Calculated properties

When tetragonal CuAuCdO in P4/nmm is calculated with r²SCAN, the E_f is -0.62 eV atom⁻¹. When monoclinic TiWO4 in P2/m is calculated with r2SCAN+U, the E_f is -2.63 eV atom⁻¹. When Ca2FeSbO6 in P21/c is calculated with r2SCAN+U, the E_f is -2.47 eV atom⁻¹. We ran r²SCAN on monoclinic Cu2RuO3 in C2/m and found that its E_f is -0.77 eV atom⁻¹. We ran r2SCAN+rVV10 on La4Si11As16 in Pmn21 (no spin) and found that its E_f is -0.51 eV atom⁻¹. We ran r2SCAN+rVV10 on trigonal TlInSiF6 in P3m1 and found that its E_f is -2.83 eV atom⁻¹. When orthorhombic Mn3In2Al4Te7Se5 in Pmm2 is calculated with r2SCAN+rVV10, the E_f is -0.66 eV atom⁻¹. We ran r²SCAN on rhombohedral La2NbO4 in R-3m and found that its E_f is -3.14 eV atom⁻¹. We ran r²SCAN on monoclinic MnAg2Au2 in C2/m and found that its E_f is -0.14 eV atom⁻¹. We ran r2SCAN+rVV10 on monoclinic GeIr2O7 in P21/c and found that its E_f is -1.12 eV atom⁻¹. We ran r²SCAN on rhombohedral SrMgPF in R-3m and found that its E_f is -2.29 eV atom⁻¹. We ran r²SCAN on orthorhombic SiB2O5 in Ama2 and found that its E_f is -2.69 eV atom⁻¹. When tetragonal SrCuZnF7 in P42/mmc is calculated with r²SCAN, the E_f is -2.64 eV atom⁻¹. We ran r²SCAN on tetragonal Mn2FeCo in P4mm and found that its E_f is -0.16 eV atom⁻¹. When NaYGe in P63/mmc is calculated with r²SCAN, the E_f is -0.63 eV atom⁻¹. When AgTaS3 in P31 is calculated with r²SCAN, the E_f is -0.81 eV atom⁻¹.